DFT results

Ge(111):H with one H on every atop site, band of the umbrella of CH3 bonded to Si (3 modes per cell) at the reacting site after the step Ge-H* + SiMe3(NMe2) → Ge-SiMe3* + HNMe2, 1.2 nm² cell by r2SCAN+rVV10 (remark: the product may have lower forms) → intensity-weighted ⟨ν̃_harm⟩ 1268 cm-1, ω_harm (D in place of H) 992 cm-1